compound  space group  system  functional  remark  highest optical phonon frequency at Γ [1/cm]
LaNiAs  P63/mmc  -  DFT-PBEsol  without LO-TO splitting  239
cubic CaSiO3 perovskite  Pm-3m  +1% uniaxial strain along [001]  DFT-HSE06  without LO-TO splitting  749
Ru2CuAl3  Cmmm  at 2.5 GPa  DFT-HSE06  without LO-TO splitting  401
PSeCl  P3m1, trigonal  using the AsSeCl cell parameters  rVV10  without LO-TO splitting  331
MgCd2ZnS4  P3m1, trigonal  -  DFT-r2SCAN  without LO-TO splitting  374
AlB2-type ScB2  P6/mmm, hexagonal  ε_biax = +1.6% in the (0001) plane  DFT-PBEsol  without LO-TO splitting  727
AlLaNi2As2  P-3m1, trigonal  -  SevenNet-0 (machine-learned potential)  without LO-TO splitting  349
LaYGaAl  F-43m, cubic  -  DFT-HSE06  without LO-TO splitting  238